With DFT (r2SCAN), we obtain for the (0001) surface of Be2BN (R-3m) a workfunction of 5.34 eV.
Calculations on a (111) slab of MoTcB4 (Pmmn, orthorhombic) with DFT (r2SCAN) yield a workfunction of 4.76 eV.
With DFT (r2SCAN), we obtain for a (110) slab of Co (Fm-3m, cubic) a workfunction of 4.55 eV. In the lab, Co (fcc, Fm-3m) shows a work function of 5 eV.
Calculations on a (01-15) slab of Al3Si2 (R-3m, rhombohedral) with DFT (r2SCAN) yield a workfunction of 4.08 eV.
Calculations on a (101) slab of LaCuSnTe (P4/nmm, tetragonal) with DFT-PBEsol yield a workfunction of 3.85 eV.
Calculations on a (311) slab of LiNbGa2 (P4/mmm, tetragonal) with DFT (r2SCAN) yield a workfunction of 3.83 eV.
Calculations on a (114) slab of MnAg3 (I4/mmm, tetragonal) with DFT (r2SCAN) yield a workfunction of 4.37 eV.
With r2SCAN+D4, we obtain for a (11-20) slab of W6Mo (R-3m, rhombohedral) a workfunction of 4.79 eV.
Calculations on a (210) slab of Nb3Ag (Pm-3n, cubic) with r2SCAN+rVV10 yield a workfunction of 4.20 eV.
Calculations on the (130) surface of BaAg8 (Cmmm) with DFT (r2SCAN) yield a workfunction of 3.11 eV.
With DFT-PBEsol, we obtain for a (111) slab of TiW (Fd-3m, cubic) a workfunction of 3.25 eV.
Calculations on a (110) slab of MgIn (P4/mmm, tetragonal) with DFT (r2SCAN) yield a workfunction of 3.97 eV.